| formula | system | functional | remark | shift of the vacuum level from the unmodified surface (against the potential deep in the slab) [eV] |
|---|---|---|---|---|
| initially bare Si0.5Ge0.5(100), with buckled dimers (p(2×2)), after adsorbing 6.5 F per nm² | in-plane supercell area: 1.23 nm2 | r2SCAN+rVV10 | a rebuilt layer, which a real surface needn't reach; one random arrangement of the alloy; this method missed its lab check on level shifts | 0.84 |
| initially bare amorphous HfO2, after adsorbing 7.5 HCl per nm² | 1.20 nm² cell | RPBE//r2SCAN+rVV10 | a rebuilt layer, which a real surface needn't reach; one patch of a glass that a learned potential made | -0.20 |